Crystal  Symmetry  Theory  Result
La4Ir3  I-43d  DFT-r2SCAN  elastic modulus c11 114 GPa; elastic modulus c12 52.3 GPa; elastic modulus c44 14.2 GPa
Fe3Ga2Si3  P-1  DFT-r2SCAN  elastic modulus c11 317 GPa; elastic modulus c12 85.4 GPa; elastic modulus c13 62.9 GPa; elastic modulus c22 281 GPa; elastic modulus c23 94.1 GPa; elastic modulus c33 319 GPa
Cu6AlSi  Pmm2  DFT-r2SCAN  elastic modulus c44 54.2 GPa; elastic modulus c55 64.4 GPa; elastic modulus c66 61.7 GPa
Sc2RhCuGa4  Amm2  DFT-r2SCAN  elastic modulus c11 166 GPa; elastic modulus c12 108 GPa; elastic modulus c13 71.4 GPa; elastic modulus c22 198 GPa; elastic modulus c23 70.1 GPa; elastic modulus c33 201 GPa